Task: estimate the PBEsol0 result for Cs2BaSrAsSb in Pmm2 (remark: doubtful: it includes the strain energy of another functional's geometry).
Answer: energy of mixing ΔE_mix (reference states: Cs2Sr2AsSb and Cs2Ba2AsSb, both in space group P4mm) 9.009 meV atom⁻¹

Task: estimate the HSE06 result for Cs4Ba3SrAs2Sb2 in Fmm2 (remark: doubtful: it includes the strain energy of another functional's geometry).
Answer: energy of mixing ΔE_mix (reference states: Cs2Sr2AsSb and Cs2Ba2AsSb, both in space group P4mm) 2.029 meV atom⁻¹